First-principles data

tetragonal HfNb2Ru3 in #123 was studied in PET-OMat-S (machine-learned potential), where its formation energy from the elements equals -0.36 eV per atom.

Within PET-OMat-S (machine-learned potential), orthorhombic WPdCu in #63 is found to have a formation energy from the elements of 0.18 eV per atom.

monoclinic YScS3 in #12 was studied in optPBE-vdW, where its formation energy from the elements equals -2.13 eV per atom.

Within DFT-PBEsol, rhombohedral MgAgF3 in #148 is found to have a formation energy from the elements of -2.43 eV per atom.

Within RPA@r2SCAN, O1-NiO2 in P-3m1 is found to have a formation energy from the elements of -0.70 eV per atom.

Within hybrid DFT (HSE06), tetragonal NaBO2 in #122 (remark: doubtful: it includes the strain energy of another functional's geometry) is found to have a formation energy from the elements of -2.29 eV per atom. In experiments on NaBO2 (R-3c), the formation enthalpy is -977 kJ/mol (298 K).

Within WC, CaPbTe2 in R-3m (remark: doubtful: it includes the strain energy of another functional's geometry) is found to have a formation energy from the elements of -0.98 eV per atom.

Within DFT-PBEsol, trigonal MgCeCo2P2 in #164 is found to have a formation energy from the elements of -0.82 eV per atom.

Within GAM, tetragonal Zr2CoRh in #123 is found to have a formation energy from the elements of -0.43 eV per atom.

Within optPBE-vdW, InGa4PAs4 in Cm (remark: doubtful: it includes the strain energy of another functional's geometry) is found to have a formation energy from the elements of -0.31 eV per atom.

orthorhombic SrLa2Al2 in #65 was studied in DFT-PBEsol, where its formation energy from the elements equals -0.21 eV per atom.

orthorhombic Ba2Pt2SnSbGe4 in #38 was studied in PET-OMat-S (machine-learned potential), where its formation energy from the elements equals -0.63 eV per atom.